Calculated properties

According to PBEsol + Boltzmann transport with a constant relaxation time, C15 NaPt2 in Fd-3m (r2SCAN structure) (remark: the same calculation in r2SCAN missed its lab check on Hall coefficients for a constant mean free path) has an ordinary low-field Hall coefficient R_H at 295 K (negative for electrons) of 2.15 ×10⁻¹⁰ m³/C.